Simulation summary

Crystal	Symmetry	Method	Remark	Formation energy [eV atom⁻¹]
Pb2Ge2S3Se	R-3m	r²SCAN	-	-0.39
Na₂AgBr₃	Immm	r2SCAN+D4	doubtful: it includes the strain energy of another functional's geometry	-1.48
ZrTiN₂	P6̄m2	HSE	doubtful: it includes the strain energy of another functional's geometry	-1.71
Co2LiSn	Fm-3m	HSE	doubtful: a missing or small moment may come from starting with too little spin, or none	0.22
TiAuAl	P6̄m2	r²SCAN	-	-0.51
half-Heusler HfRhAs	-	RPA@r2SCAN	-	-1.01
K2InBiI6	R3	PET-OMat-S (machine-learned potential)	-	-1.01
SnPbGeCSi8	P1	LDA	doubtful: it includes the strain energy of another functional's geometry	0.24
TaCuAl	Imma	RPA@r2SCAN	-	-0.27
Mg₂OS	Pmmn	LDA	-	-2.26
Zn₂OS	I4̄2d	vdW-DF2	-	-1.30
BaLuTe₂	R3̄m	HSE	doubtful: it includes the strain energy of another functional's geometry	-1.65